{"compound": "Th2MoO5", "space_group": "I4/m", "system": "(121) surface", "method": "r2SCAN meta-GGA", "ionization potential [eV]": 3.17}
{"compound": "Al₂AuLu", "space_group": "P4/mmm", "method": "DFT (PBEsol)", "V/N [Å3/atom]": 18.1}
{"compound": "LiGe10MoTe8Se4", "space_group": "P3m1", "method": "r²SCAN+rVV10", "remark": "the magnetic order is undecided", "magnetic moment per atom [μ_B/atom]": 0.12}
{"compound": "In₂ScTl₃Se₆", "space_group": "I4/mcm", "method": "HSE06 hybrid DFT", "calculated bandgap energy [eV]": 1.32}
{"compound": "VHfCsO₅", "space_group": "Pna2₁", "method": "r2SCAN meta-GGA", "magnetic moment per atom [μ_B/atom]": 0.00}
{"compound": "Na₂GeO₃", "space_group": "P3₁", "method": "r2SCAN meta-GGA", "magnetic moment per atom [μ_B/atom]": 0.00}
{"compound": "Ir₂Re", "space_group": "Pnma", "method": "r2SCAN meta-GGA", "√⟨v_F²⟩ [10⁵ m/s]": 3.95, "plasma frequency for light polarized along a [eV]": 5.41, "b-axis plasma frequency [eV]": 5.39, "plasma frequency for light polarized along c [eV]": 3.97}
{"compound": "Cu₃₃Y₄", "space_group": "P3̄m1", "method": "r2SCAN meta-GGA", "compression modulus [GPa]": 133}